{"formula": "delafossite CuEuO2", "xc": "r2SCAN+U", "Eu 5d electron count per atom (filled states)": 1.2, "centre of gravity of the occupied Eu 5d states with respect to the Fermi energy [eV]": -3.52, "Eu 4f electron count per atom (filled states)": 6.3, "centre of gravity of the occupied Eu 4f states with respect to the Fermi energy [eV]": -1.39, "Cu 3d electron count per atom (filled states)": 9.6, "centre of gravity of the occupied Cu 3d states with respect to the Fermi energy [eV]": -2.45}
{"formula": "monoclinic C6H18N4O4", "sg": "P2_1/c", "xc": "r2SCAN+rVV10", "C 2p electron count per atom (filled states)": 2.5, "mean energy of the filled carbon 2p states measured from the valence band edge [eV]": -4.49, "H 1s electron count per atom (filled states)": 0.6, "mean energy of the filled hydrogen 1s states measured from the valence band edge [eV]": -5.48, "O 2p electron count per atom (filled states)": 4.8, "mean energy of the filled oxygen 2p states measured from the valence band edge [eV]": -2.82}
{"formula": "tetragonal Ga3Ru4Mo", "sg": "I4/mmm", "xc": "r2SCAN", "Mo 4d electron count per atom (filled states)": 4.8, "centre of gravity of the occupied Mo 4d states with respect to the Fermi energy [eV]": -3.78, "Ru 4d electron count per atom (filled states)": 7.4, "centre of gravity of the occupied Ru 4d states with respect to the Fermi energy [eV]": -2.54, "Ga 4s electron count per atom (filled states)": 1.0, "centre of gravity of the occupied Ga 4s states with respect to the Fermi energy [eV]": -7.71}
{"formula": "tetragonal AlGaRh4Sc2", "sg": "P4/mmm", "xc": "r2SCAN", "Sc 3d electron count per atom (filled states)": 1.8, "centre of gravity of the occupied Sc 3d states with respect to the Fermi energy [eV]": -3.04, "Rh 4d electron count per atom (filled states)": 8.4, "centre of gravity of the occupied Rh 4d states with respect to the Fermi energy [eV]": -3.04, "Ga 4s electron count per atom (filled states)": 1.2, "centre of gravity of the occupied Ga 4s states with respect to the Fermi energy [eV]": -7.39}
{"formula": "rhombohedral CeSrN2", "sg": "R-3m", "xc": "r2SCAN", "Ce 5d electron count per atom (filled states)": 1.9, "mean energy of the filled cerium 5d states measured from the valence band edge [eV]": -1.83, "Ce 4f electron count per atom (filled states)": 0.9, "mean energy of the filled cerium 4f states measured from the valence band edge [eV]": -0.68, "N 2p electron count per atom (filled states)": 4.2, "mean energy of the filled nitrogen 2p states measured from the valence band edge [eV]": -1.13}
{"formula": "W5N6", "sg": "P63/mcm", "xc": "r2SCAN", "W 5d electron count per atom (filled states)": 4.1, "centre of gravity of the occupied W 5d states with respect to the Fermi energy [eV]": -4.64, "N 2p electron count per atom (filled states)": 4.1, "centre of gravity of the occupied N 2p states with respect to the Fermi energy [eV]": -6.02}
{"formula": "monoclinic Al3La2Si2", "sg": "C2/m", "xc": "r2SCAN", "La 5d electron count per atom (filled states)": 2.5, "centre of gravity of the occupied La 5d states with respect to the Fermi energy [eV]": -2.24, "La 4f electron count per atom (filled states)": 0.1, "centre of gravity of the occupied La 4f states with respect to the Fermi energy [eV]": -1.74, "Al 3p electron count per atom (filled states)": 1.9, "centre of gravity of the occupied Al 3p states with respect to the Fermi energy [eV]": -3.16}
{"formula": "orthorhombic TiRhLiO4", "sg": "Imma", "xc": "r2SCAN", "Rh 4d electron count per atom (filled states)": 7.3, "mean energy of the filled rhodium 4d states measured from the valence band edge [eV]": -2.60, "Ti 3d electron count per atom (filled states)": 1.9, "mean energy of the filled titanium 3d states measured from the valence band edge [eV]": -5.03, "O 2p electron count per atom (filled states)": 4.9, "mean energy of the filled oxygen 2p states measured from the valence band edge [eV]": -4.38}